Calculated properties

We ran MACE-MPA-0 (machine-learned potential) on the neutral Oᵢ defect in Zr₃CN (R3̄) (30-atom cell, from the pure elements) and found that its ΔEf is -4.84 eV. We ran PET-OMAD-S (machine-learned potential) on a neutral Hf-on-Zr antisite in HfZrN (Pmn21) (24-atom cell, from the pure elements) and found that its ΔEf is 0.05 eV. When the neutral v_F defect (next to 3 H) in KH₃F₄ (R3̄c) (32-atom cell, from the pure elements) is calculated with PBE, the ΔEf is 6.20 eV. When a neutral S vacancy (site 2 of 3) in Mo2S3Se (Pmn21) (24-atom cell, from the pure elements) is calculated with LDA, the ΔEf is 3.81 eV. We ran r2SCAN+D3(BJ) on the neutral Cl_As defect in Ca₃AsCl₃ (Pm3̄m) (28-atom cell, from the pure elements) (remark: doubtful: it includes the strain energy of another functional's geometry) and found that its ΔEf is 1.49 eV. We ran r2SCAN on the neutral v_O defect (next to 2 Zr) in lead zirconate titanate 50/50 (Pb₂ZrTiO₆) (Pmm2) (30-atom cell, from the pure elements) (remark: doubtful: it includes the strain energy of another functional's geometry) and found that its ΔEf is 5.65 eV. We ran MACE-MPA-0 (machine-learned potential) on the neutral v_Mg defect in cubic magnesium dioxide (24-atom cell, Mg-rich) and found that its ΔEf is 6.98 eV. We ran r2SCAN on a neutral S-on-Ge antisite in a sheet of GeS (32-atom cell, S-rich) and found that its ΔEf is 1.19 eV. When the neutral v_Si defect (next to 4 Co) in NiCo₂Si₆ (I4/mmm) (45-atom cell, from the pure elements) is calculated with PBE, the ΔEf is 2.28 eV. We ran PBEsol on a neutral H interstitial in Nb2C (P-3m1) (under -1% of biaxial strain in the (0001) plane, 27-atom cell, Nb-rich) and found that its ΔEf is -0.82 eV. We ran PBEsol on the neutral Ti_Nb defect in NbTiCN (P4/mmm) (32-atom cell, from the pure elements) and found that its ΔEf is -0.99 eV. When a neutral O interstitial in alpha-cristobalite SiO2 (P41212) (24-atom cell, O-rich) is calculated with PBEsol, the ΔEf is 1.77 eV. We ran LDA on the neutral v_S defect in HfSSe (P3̄m1) (24-atom cell, from the pure elements) (remark: doubtful: it includes the strain energy of another functional's geometry) and found that its ΔEf is 4.33 eV. When the neutral v_Ge defect in Si₄GeC₃ (P4̄3m) (32-atom cell, from the pure elements) is calculated with PBEsol, the ΔEf is 0.93 eV. When the neutral Va_V defect in SnVTe₄ (P2/m) (24-atom cell, from the pure elements) is calculated with rVV10, the ΔEf is 1.85 eV. We ran PET-OMat-S (machine-learned potential) on the neutral Co_Ti defect in C15 Co₂Ti (Fd3̄m) (24-atom cell, Ti-rich) and found that its ΔEf is 1.70 eV.